First-principles data

- Ti3Nb2Rh2 [I4/mmm]: r2SCAN volume 15.9 Å³/atom
- HfCuGaGe [P4/nmm]: r2SCAN bulk modulus 124 GPa
- Nb3AlC [Cmcm]: r2SCAN shear modulus 104 GPa, Young's modulus 266 GPa, Poisson ratio 0.28, density 7.01 g/cm³, hydrostatic bulk modulus 197 GPa, universal anisotropy index 0.59
- Na2AcTcN4 [Pmn2_1]: r2SCAN calculated least direct gap 2.37 eV, calculated band gap with spin-orbit coupling 2.31 eV
- Pa2GeAs3 [P-4m2]: r2SCAN nearest neighbours (Ge–As) 2.82 Å, nearest neighbours (Pa–As) 2.89 Å
- Ca4RhCu3 [Pmm2]: r2SCAN plasma frequency 3.67 eV, rms Fermi velocity 4.87 ×10⁵ m/s, resistivity times mean free path 19.3 ×10⁻¹⁶ Ω m², lowest plasma frequency 2.63 eV, highest plasma frequency 4.73 eV, resistivity times mean free path along best axis 12.4 ×10⁻¹⁶ Ω m²
- Ta2BAs [P6_3/mmc]: r2SCAN mean Bader charge (Ta) 1.48 e, mean Bader charge (B) -1.77 e, mean Bader charge (As) -1.19 e
- Ru2Si3 [Pbcn]: HSE06 calculated band gap 1.09 eV; vs experiment: band gap 0.7 eV (orthorhombic, resistivity vs temperature)
- Y2NbRh3 [R-3m]: r2SCAN resistivity times mean free path along worst axis 13.4 ×10⁻¹⁶ Ω m²
- Li2CaZnF6 [R3]: r²SCAN + spin-orbit coupling valence spin splitting 2 meV, conduction spin splitting 0.00 meV
- Ca2RhAl3 [P6_3/mmc]: r2SCAN states at the Fermi level 0.49 per eV per atom
- Sr2PuHfN4 [P2/m]: HSE06 calculated least direct gap 0.63 eV
- BiV5O10 [C2/m]: r²SCAN+U electron density of states mass 2.0 m_e, effective density of conduction states at 300 K 7.3e+19 per cm³, distance to the next conduction band of its spin 0.04 eV, distance to the conduction bottom of the other spin 1.03 eV, hole mass 6.0 m_e, hole density of states mass 3.7 m_e
- Sb2Se [P1]: r²SCAN+rVV10 volume 31.6 Å³/atom
- FePd5Au2 [I4/mmm]: r2SCAN absorption of a small sphere in water (400 to 700 nm) 17 μm²/μm³, absorption of a small sphere in water (700 to 1350 nm) 3.9 μm²/μm³
- CsYSiO4 [P2_1/m]: r²SCAN shifted to the HSE06 gap refractive index at 589 nm (nearly perpendicular to the ab plane) 1.70, refractive index at 589 nm (along b) 1.70, refractive index at 589 nm (at 6° from a) 1.73